Computed values

Within rev-vdW-DF2, adsorbed layer of O atoms on Co/Si-terminated CoSi2(110) (slab cell with a surface area of 1.21 nm²) (remark: not checked against measurements; the surface itself rearranges; at best metastable in rev-vdW-DF2; may be far too high, as forms that rebuild the surface were set aside) is found to have an E_f per adsorbate at 17.3 nm⁻² (average, referenced to O2(g)) of -3.39 eV.
the CH3O adlayer on the Si-terminated (10-11) surface of hexagonal MoSi2 (slab cell with a surface area of 1.07 nm²) was studied in r²SCAN+rVV10//rev-vdW-DF2 (remark: not checked against measurements; the surface itself rearranges; may be far too high, as forms that rebuild the surface were set aside), where its coverage-dependent average formation energy per adsorbate, θ = 11.2 nm⁻², relative to CH4, H2O and H2 in the gas phase equals 0.31 eV, its coverage-dependent average formation energy per adsorbate, θ = 12.2 nm⁻², relative to CH4, H2O and H2 in the gas phase equals 0.44 eV and its coverage-dependent average formation energy per adsorbate, θ = 14.1 nm⁻², relative to CH4, H2O and H2 in the gas phase equals 0.67 eV.
an adlayer of NH on Ru(10-11) (0.93 nm² cell) was studied in r²SCAN+rVV10//rev-vdW-DF2, where its average formation energy per adsorbate with respect to NH3 and H2 gases, 13.0 adsorbates/nm² equals -0.19 eV and its average formation energy per adsorbate with respect to NH3 and H2 gases, 15.1 adsorbates/nm² equals 0.14 eV.
SiF* on Mo(111) (slab cell with a surface area of 1.2 nm²) was studied in optB88-vdW//rev-vdW-DF2 (remark: lies above a mixture of thinner and denser layers in rev-vdW-DF2), where its coverage-dependent average formation energy per adsorbate, θ = 6.7 nm⁻², relative to HF, SiH4 and H2 in the gas phase equals -2.70 eV.
Within rev-vdW-DF2, an adlayer of atomic Si on Si-terminated C49-TiSi2(021) (axes a < c < b) (slab cell with a surface area of 1.36 nm²) (remark: not checked against measurements; at best metastable in rev-vdW-DF2) is found to have an average formation energy per adsorbate with respect to SiH4 and H2 gases, 14.7 adsorbates/nm² of -0.20 eV and an average formation energy per adsorbate with respect to SiH4 and H2 gases, 18.4 adsorbates/nm² of -0.02 eV.